We ran Boltzmann equation in r2SCAN on ordered Cs1.5K0.5ReN3 (Cmc21, #36) (temperature: 300) and found that its avg. lattice thermal conductivity (LTC) at room temperature with the r2SCAN meta-GGA is 1 W m⁻¹ K⁻¹, its minimum principal component of κph(300 K) from the BTE at the r²SCAN level is 0.60 W m⁻¹ K⁻¹, its ratio of κL in the most conductive direction to that in the least conductive at room temperature (Boltzmann transport, r²SCAN) is 2.93, its average phonon linewidth-to-frequency ratio at room temperature from the Boltzmann transport equation with r2SCAN is 3.85 % and its coherence fraction κC/(κP + κC) at room temperature from r2SCAN BTE calculations is 15.90 %.

We ran r2SCAN+rVV10 on an Y4NiRh3BiTe3(01-12) slab (R3m, #160) (nonmagnetic calculation) (remark: may be polar) and found that its surface energy σ is 1.26 J m⁻².